Computed values

Formula  Space group  Case  Theory  Remark  Result
β-Ga2O3  -  Fe_Ga–Ca_Ga, charge +1, spin 3/2, on the Ga site with 6 O at a mean 2.00 Å and the Ga site with 6 O at a mean 2.00 Å, about C1 symmetry, nucleus: Ga with 6 O at 1.91 to 2.11 Å, 3.06 Å from the atom with the most spin  HSE  the ground state is unsure  ⁶⁹Ga nuclear quadrupole coupling eQV_zz/h 14.1 MHz; EFG asymmetry parameter η 0.63; site spin magnetisation (Voronoi-cell integration) 0.002 electrons; s-orbital spin population in the atom's PAW sphere 0.001 electrons; p-projected spin magnetization within the atom's PAW sphere 0.001 electrons; integrated d spin density inside the atomic PAW sphere -0.001 electrons
wurtzite GaN  #186  Li_i–Mn_Ga, charge +1, spin 2, about C1 symmetry, nucleus: Ga with 4 N at 1.88 to 2.00 Å and 1 Li at 2.33 Å, 3.39 Å from the atom with the most spin  PBEsol on HSE06 geometries  -  ⁶⁹Ga nuclear quadrupole coupling eQV_zz/h -24.2 MHz; site spin magnetisation (Voronoi-cell integration) 0.017 electrons